crystal, space group, system, method, result
Na2Mg2SbAs, Pmma, "(110) surface, 4.5 Å film", PBEsol, E_surf 0.5 J/m^2
Ge3Si3N8, Pm, -, PBEsol, lattice constant a 7.822 Å; b lattice parameter 2.994 Å; c lattice constant 7.828 Å; mass density 4.315 g/cm³; ⟨dNN⟩ 1.763 Å; lattice angle β of the conventional cell 119.6 degrees